r2SCAN+rVV10 with HSE06 band edges gives F-43m InP(110) on F-43m ZnSe(110) a valence offset (film less substrate) of 0.58 eV.
r2SCAN+rVV10 predicts that Cs2S(100) on a TiO2(112) (I41/amd) substrate has a work of separation of 0.40 J/m², a shortest distance across of 3.09 Å and an interface dipole of -3.21 eV.
r2SCAN+rVV10 gives Pnma TiSi(110) on P63/mmc MgMoN2(0001) (remark: this method failed a lab check: work of separation) a work of separation of 1.60 J/m².
r²SCAN gives Ga_Si substitutional defect at the C54 TiSi2(010)/Si(001) interface (1.35×10¹⁴ per cm²) (remark: an idealized interface; this method failed its lab check) an electron barrier of 0.30 eV and a hole barrier of 0.48 eV.
r2SCAN+rVV10 with HSE06 band edges predicts that I-4 Cu2ZnGeTe4(001) on Pnma MoO3(100) has a valence offset (film less substrate) of 2.94 eV and a conduction offset (film less substrate) of 0.13 eV.
r2SCAN+rVV10 predicts that hexagonal C(0001) on a HfGe2(021) substrate has a work of separation of 0.34 J/m², a shortest distance across of 3.30 Å and a contact potential of -0.39 eV.
HSE06 with spin–orbit coupling gives Al0.4375Ga0.5625N/Al0.3125Ga0.6875N on GaN(0001) (remark: this method failed a lab check: barrier for holes) a hole barrier from the first layer into the second of -0.056 eV.
r2SCAN+rVV10 predicts that LiNbO3(11-20) on a LiO(11-20) substrate has a work of separation of 1.48 J/m², a shortest distance across of 1.74 Å and an interface dipole of 1.46 eV.
r2SCAN with HSE06 band edges predicts that the O-terminated diamond(001)/Ru interface (remark: this method failed its lab check) has an electron barrier of 3.30 eV and a hole barrier of 1.99 eV.
HSE gives substitutional Si on the Ga site at the As-terminated ErAs(001)/GaAs(001) interface (1.56×10¹⁴ per cm²) (remark: a nearly equal site gives another shift; a lone dopant may differ; an idealized interface; the same calculation in r2SCAN failed its lab check on Si and Ge) an energy relative to the main interface site (in place of Ga, in the interior of GaAs) of 1.10 eV, an energy relative to the main interface site (in place of Ga, in the fourth atomic layer of GaAs) of 0.08 eV and an energy relative to the main interface site (in place of Ga, in the second atomic layer of GaAs) of 0.00 eV.
r2SCAN with HSE06 band edges gives VP on GaN(10-10) (remark: this method failed its lab check) an electron barrier of 0.82 eV and a hole barrier of 2.33 eV.
r2SCAN+rVV10 gives monoclinic HfO2(111) on an YCuS2(100) substrate a work of separation of 1.05 J/m², a shortest distance across of 2.25 Å and an interface dipole of -0.70 eV.
r2SCAN with HSE06 band edges gives Fe3W on amorphous SiO2 (remark: a learned potential made the glass; doubtful) a hole barrier of 4.971 eV.
r2SCAN with HSE06 band edges gives the Si(110)/WSi2 interface, with Al segregated at the interface (remark: this method failed its lab check) an electron barrier of 0.58 eV and a hole barrier of 0.54 eV.
r2SCAN+rVV10 gives MgRh2O4(111) on a GdVO4(110) substrate a work of separation of 1.45 J/m², a shortest distance across of 1.95 Å and an interface dipole of -1.03 eV.
r2SCAN+rVV10 predicts that Ru4Si3(001) on a Bi2GeO5(110) substrate has a shortest distance across of 1.68 Å and an interface dipole of 1.70 eV.